First-principles data

crystal & space group & system & functional & remark & net spin moment [μB per atom] \\
\hline
monoclinic SnNi$_5$ & C2/m, monoclinic & spins ferromagnetic & BEEF-vdW & - & 0.1 \\
orthorhombic Mn$_2$C & Pnnm, orthorhombic & - & MS-PBEl & - & 1.7 \\
orthorhombic NiFe$_{13}$ & Amm2, orthorhombic & +0.75% biaxial strain in the (100) plane & PBEsol & doubtful & 0.1 \\
orthorhombic Ni$_3$CoMn$_4$ & Fmm2, orthorhombic & - & r2SCAN & - & 0.0 \\
orthorhombic Ni$_5$Rh$_3$ & Cmmm, orthorhombic & - & PBEsol & - & 0.2 \\
tetragonal Al$_3$Ir$_8$CoTi$_4$ & P4/mmm, tetragonal & at 8 GPa & r2SCAN+rVV10 & - & 0.2 \\
tetragonal Ni$_3$CoFe$_2$Re$_4$ & P4mm, tetragonal & - & HISS & - & 0.8 \\
TaMnNi5Rh & Pmmm & - & r2SCAN+SOC & - & 0.7 \\
tetragonal GaFeCu$_2$Se$_4$ & I$\bar{4}$2m, tetragonal & - & PBEsol & - & 0.5 \\
orthorhombic Ni$_2$Fe$_2$Cr$_3$ & Imm2, orthorhombic & at 15 GPa & r2SCAN & doubtful & 0.6 \\
cubic cobaltous oxide & Fm$\bar{3}$m, cubic & -0.8% biaxial strain in the (110) plane & PBEsol+SOC & not the ground state & 1.3 \\
tetragonal VZrF$_6$ & I4/mmm, tetragonal & - & r2SCAN & - & 0.0 \\